We ran r²SCAN on Sc at the Σ7 (21-30)[0001] symmetric tilt grain boundary in hcp Ru (one solute atom per 0.61 nm²) (remark: not checked against measurements; the host has moments that may be an artifact) and found that its solute segregation energy at the as-cleaved fracture surface, no redistribution to more stable sites, relative to a substitutional site in bulk Ru (negative means attraction to the surface) is -1.89 eV.